Simulation summary

When a $\mathrm{C_{N}}$ center in c-boron nitride (charge 0, spin 1/2, about C3v symmetry, nucleus: B with 3 N at 1.53 to 1.54 Å and 1 C at 1.74 Å, 1.74 Å from the atom with the most spin) is calculated with PBEsol on HSE06 geometries, the a$_{iso}$(¹¹B) is 23.0 MHz, the A$_{dip}$(¹¹B) (A∥ = A$_{iso}$ + 2A_dip) is 12.8 MHz, the nuclear quadrupole coupling constant of ¹¹B is 0.67 MHz and the ∫(ρ↑ − ρ↓) dV over the atom's Voronoi cell is 0.120 electrons.